Simulation summary

Task: estimate the time-dependent LDA result for orthorhombic LuCoB₄ in Cmmm.
Answer: TDDFT principal electron energy-loss peak position 22.3 eV